HISS predicts that a-Al2O3/a-SiO2 interface with a nearby oxygen vacancy (2.6 angstroms inside the Al2O3 (amorphous) from interface 1) (remark: one site in one model; includes a wider rearrangement of the stack; a lower structure may be missing; the same calculation in HSE06 missed its lab check) has a defect level (+2/0) above E_V of a-Al2O3 of 4.81 eV.